Au₂CaO₄ [No. 88] was studied in r²SCAN, where its bulk elastic modulus equals 114 GPa.
Within HSE, Ga₄In₆Te₂₅ [No. 12] is found to have a calculated band gap of 0.96 eV.
SnGa₂Zn₂As₄Se [No. 119] (temperature: 300, mass of: Sn, mass: 72.0) was studied in Boltzmann equation in PET-MAD, on a structure that the potential relaxed and DFT didn't, with Sn's mass set to 72, where its MLIP-BTE ⟨κ_l⟩ at room temperature with one element assigned a different mass equals 13.88 W m-1 K-1, its phonon thermal conductivity κ_ph in the best heat-conducting direction at room temperature with the mass of one atomic species altered (Boltzmann transport, machine learning interatomic potential) equals 15.92 W m-1 K-1, its phonon thermal conductivity κ_ph in the lowest-κ direction at room temperature, from the Boltzmann equation with an ML potential and a modified mass for one element equals 9.79 W m-1 K-1, its ratio of κ_ph along the most conductive direction to that along the least conductive at room temperature with one element assigned a different mass (Boltzmann transport, ML force field) equals 1.63, its average isotopically pure lattice thermal conductivity at room temperature (BTE, machine-learning potential, atomic mass of one element changed) equals 14.27 W m-1 K-1 and its average fractional linewidth Γ/ω at room temperature from the ML-potential phonon BTE with a fictitious mass for one atomic species equals 0.82 %.
The (001) surface of Bi4Nb20O13 [P4/mmm] was studied in r²SCAN, where its surface energy per unit area equals 0.52 J m-2.